monoclinic hafnium oxide, complex of a vacancy on the O sublattice and an Y-on-Hf substitution (VO–YHf), charge 0, spin 1/2, on the O site with 3 Hf at a mean 2.08 Å, about C1 symmetry, nucleus: Hf with 6 O at 2.04 to 2.23 Å, 3.45 Å from the atom with the most spin
functional: HSE06
remark: hardly checked against measurements for such a metal; the orbital term is left out, and may be large; the isotropic part lacks core polarization
¹⁷⁷Hf A-tensor eigenvalue of smallest magnitude: 68.9 MHz
intermediate-magnitude principal value of the ¹⁷⁷Hf hyperfine tensor: 72.5 MHz
principal component of A(¹⁷⁷Hf) with the largest absolute value: 101 MHz

HfSiO4 (space group I41/amd), vacancy of Si, charge +1, spin 3/2, about Cs symmetry, nucleus: Hf with 8 O at 2.11 to 2.22 Å, 4.63 Å from the atom with the most spin
functional: HSE06
remark: this charge is never the stable one; a lower, rearranged state exists; the state is in doubt; the ground state is unsure; the isotropic part lacks core polarization
¹⁷⁷Hf A-tensor eigenvalue of smallest magnitude: -5.12 MHz
intermediate-magnitude principal value of the ¹⁷⁷Hf hyperfine tensor: -5.32 MHz
principal component of A(¹⁷⁷Hf) with the largest absolute value: -6.04 MHz

HfZrO4 (space group Pc), F on O's site next to interstitial H, polar orthorhombic phase, Hf and Zr in alternate (001) planes, charge +1, spin 1/2, on the O site with 1 Hf and 2 Zr at a mean 2.11 Å, about C1 symmetry, nucleus: Hf with 7 O at 2.05 to 2.24 Å, 3.4 Å from the atom with the most spin
functional: HSE06
remark: hardly checked against measurements for such a metal; this charge is never the stable one; the isotropic part lacks core polarization
¹⁷⁷Hf A-tensor eigenvalue of smallest magnitude: 24.9 MHz
intermediate-magnitude principal value of the ¹⁷⁷Hf hyperfine tensor: 27.1 MHz
principal component of A(¹⁷⁷Hf) with the largest absolute value: 27.6 MHz